Computed values

C (space group No. 194), graphitic phase, under uniaxial tensile stress along [2-1-10] by r²SCAN+rVV10 -> dilatation at 1% applied strain in tension 1.1 %, dilatation at 2.5% applied strain in tension 2.4 %, dilatation at 5% applied strain in tension 4.4 %, dilatation at 7.5% applied strain in tension 6.2 %, dilatation at 10% applied strain in tension 9.0 %, dilatation at 12.5% applied strain in tension 11.6 %
AlN (space group No. 186), ordered alloy with B substituting for 1 of 6 Al atoms, B4 parent lattice, cell formula Al5BN6, cell symmetry P31m, total charge 0, shear plane (10-10), shear direction [-12-10], all other stresses zero by r2SCAN meta-GGA -> volume strain εV under 19.2% applied shear strain -0.9 %, volume strain εV under 20.1% applied shear strain -0.9 %
Si (space group No. 227), ordered alloy with Ti substituting for 1 of 16 Si atoms, electrically neutral F-43m cell of Si15Ti, shear loading along [11-2] on (111), fully relaxed apart from the imposed shear by r2SCAN meta-GGA (remark: the structure may change to another form before the highest stress) -> volume strain εV under 21% applied shear strain -2.0 %, volume strain εV under 21.4% applied shear strain -2.3 %, volume strain εV under 21.8% applied shear strain -2.4 %, volume strain εV under 22.5% applied shear strain -2.5 %, volume strain εV under 23.5% applied shear strain -2.9 %, volume strain εV under 24.5% applied shear strain -3.3 %
WSi2 (space group I4/mmm), C11b structure, in tension along [001], other stresses relaxed by r2SCAN meta-GGA -> dilatation at 1% applied strain in tension 0.7 %, dilatation at 2.5% applied strain in tension 1.6 %, dilatation at 5% applied strain in tension 3.3 %, dilatation at 7.5% applied strain in tension 4.9 %